Computed values

Compound  Space group  Theory  States at Fermi level with spin-orbit coupling [per eV per atom]  Cohesive energy with spin-orbit coupling [eV/atom]
Ta3SiS6  P6_3/mcm, #193  r2SCAN  0.24  5.50